Calculated properties

| Formula | Case | Functional | Remark | Shortest N-Zn bond length between adsorbate and surface [Å] | Shortest Si-O bond length between adsorbate and surface [Å] | Largest adsorption-induced change in Si-N bond length [Å] | Largest adsorption-induced change in C-N bond length [Å] | Largest adsorption-induced change in N-H bond length [Å] |
|---|---|---|---|---|---|---|---|---|
| SiH2(NHtBu)2 adsorbed on bare wurtzite ZnO(10-10) | coverage 0.54 per nm², intact | r²SCAN+rVV10 | at best metastable, as a reacted form is lower in r2SCAN+rVV10 | 1.96 | 1.69 | 0.281 | 0.040 | 0.012 |